Computed values

* La₂AsN [R-3m]: HSEsol calculated band gap Eg 0.00 eV